When WMo3N4 (Cmce) is calculated with AM05 (remark: doubtful: the cells may differ in a second way, such as a distortion that only some of them made, so their differences needn't come from the stated change), the formation energy is -0.68 eV per atom.
When MgGeN₂ (P3m1) (under biaxial strain of +2% in the (0001) plane) is calculated with PBEsol, the out-of-plane strain normal to (0001) is -0.980 %.
When Si₈C₅Ge₃ (Cm) is calculated with PW91, the electronic density of states near the Fermi level (within about 0.4 eV) is 0.105 states/eV per atom.
In experiments on Ni (Fm-3m), the shear modulus is 80 GPa, the Young's modulus is 214 GPa (fcc), the C11 is 244 GPa (fcc, single crystal), the C12 is 147 GPa (cubic, single crystal, 298 K), the C44 is 124.7 GPa (fcc) and the Poisson's ratio is 0.3 (fcc). We ran ADP (force field) on Ni (Fm-3m) and found that its GH is 85.37 GPa, its E_Hill is 221.3 GPa, its elastic stiffness coefficient c11 is 242.1 GPa, its elastic stiffness coefficient c12 is 150.7 GPa, its elastic stiffness coefficient c44 is 129.5 GPa and its Hill-averaged Poisson ratio is 0.296.